DFT results

The (100) surface plane of BaHgAsF (P4/nmm, No. 129) (t_film = 4.4 Å) was studied in TM, where its VBM depth below vacuum equals 3.82 eV.

The (010) surface plane of Y2S3 (Pnma, No. 62) (t_film = 3.8 Å) was studied in DFT-PBEsol, where its VBM depth below vacuum equals 6.51 eV.

Within sX-LDA, a neutral missing S atom (site 2 of 3) in a sheet of Sb2S3 (cell size N_atoms = 30) is found to have a VBM depth below vacuum of 5.13 eV.

Within MVS, the (110) surface plane of VN (I41md, No. 109) (t_film = 6.6 Å) is found to have a VBM depth below vacuum of 3.08 eV.

Within DFT (LDA), the (010) surface of Al2BAs3 (Imm2) (11.4 Å film) is found to have a VBM depth below vacuum of 4.64 eV.

The (100) surface plane of CsKPdH4 (I-4m2, No. 119) (t_film = 15.2 Å) was studied in AM05, where its VBM depth below vacuum equals 4.08 eV.

The (100) surface of RbMgSb (P4/nmm) (7.3 Å film) was studied in DFT (r2SCAN), where its VBM depth below vacuum equals 3.57 eV.

The (11-20) surface plane of CaLaPTe (R3m, No. 160) (t_film = 19.5 Å) was studied in hybrid DFT (HSE06), where its VBM depth below vacuum equals 4.31 eV.